Calculated properties

According to r2SCAN, Mg on Al's site next to interstitial Cu in α-Al2O3 in R-3c (remark: Mg_Al–Cu_i(+2) can rearrange into a lower defect; Mg_Al–Cu_i can rearrange into a lower defect) has a (2+/+) double donor level above the valence band of 0.92 eV. According to r2SCAN with HSE06 band edges, Si_B in cristobalite-type BPO₄ (defect formation energy minimized over growth conditions) has a midgap formation energy of 1.11 eV.